DFT results

[PBEsol] RuMn2Cr [Fm-3m] (remark: doubtful): bulk modulus = 170 GPa
[LDA] Ga3Tl3S3Te2Se [P31m] (remark: without LO-TO splitting): ω_max(Γ) = 258 cm⁻¹
[MS-B86bl] Mg2CaS3 [Immm]: heat of formation = -1.65 eV per atom
[LDA] FeCo2Ga4 [I4/mmm] (remark: doubtful: it includes the strain energy of another functional's geometry): heat of formation = -0.30 eV per atom
[HSE06] Ba2ZnSeO6 [Fm-3m]: computed energy gap = 1.46 eV
[rVV10] Ge2P2Te5 [P-3m1]: lowest zone-center optical phonon frequency (negative if imaginary) = -113.6 cm⁻¹
[PBEsol] HgBa2O3 [R-3m]: lowest zone-center optical phonon frequency (negative if imaginary) = 48.51 cm⁻¹, relative permittivity εr (electronic contribution, averaged over directions) = 4.085, average lattice thermal conductivity at 300 K = 2.109 W m-1 K-1, κph(300 K) perpendicular to the c axis = 1.845 W m-1 K-1, c-axis lattice thermal conductivity at 300 K = 2.636 W m-1 K-1, direction-averaged lattice contribution to the thermal conductivity at 300 K with every element isotopically pure = 2.113 W m-1 K-1
[WC] Cu3Si2 [C2/m] (remark: doubtful: it includes the strain energy of another functional's geometry): heat of formation = 0.01 eV per atom
[PBEsol] B27 TiSi, strained +3.38% in shear between [100] and [010]: density of electronic states g(E) within roughly 0.2 eV on either side of the Fermi level = 0.301 states/eV per atom, energy difference ΔE with respect to the unstrained lattice = 8.298 meV atom⁻¹, tangential stress = 5.403 GPa
[PBEsol] Li2RbCsSe2 [P4mm], in the CsKLi2Se2 lattice: average nearest-neighbor distance ⟨dNN⟩ = 2.906 Å, Rb-site bond length averaged over the 9 nearest neighbours = 3.467 Å
[PBEsol] AlNiPtCo2Si [I212121], (100) biaxial strain, ε = -1%: lowest zone-center optical phonon frequency (negative if imaginary) = 86.95 cm⁻¹
[r2SCAN] PbSi2CGe2 [P3m1], biaxially strained by +3% in the (11-20) plane, cell otherwise fixed: computed energy gap = 0.00 eV
[PBEsol] HgCd3S2Se2 [R3m], strained +1.12% in shear between [0001] and [11-20] (remark: without LO-TO splitting): ω_max(Γ) = 277 cm⁻¹
[PBEsol] CsRbS [P42/mmc]: single-crystal elastic constant C13 = 10.10 GPa, single-crystal elastic constant C33 = 29.29 GPa, single-crystal elastic constant C44 = 4.74 GPa, Hill-averaged Poisson ratio = 0.327, longitudinal acoustic velocity (polycrystalline average) = 2.711 km s⁻¹, S-wave velocity of the polycrystalline material = 1.376 km s⁻¹
[PBEsol] NbLaPb2O6 [I4/m], in the Ba2LaNbO6 lattice: computed energy gap = 1.57 eV
[PBEsol] Ni2Ag5 [C2/m]: density of electronic states g(E) within roughly 0.2 eV on either side of the Fermi level = 0.595 states/eV per atom, VRH shear modulus G = 39.15 GPa, Young's modulus (Voigt–Reuss–Hill average) = 107.4 GPa, Hill-averaged Poisson ratio = 0.371, longitudinal acoustic velocity (polycrystalline average) = 4.269 km s⁻¹, S-wave velocity of the polycrystalline material = 1.931 km s⁻¹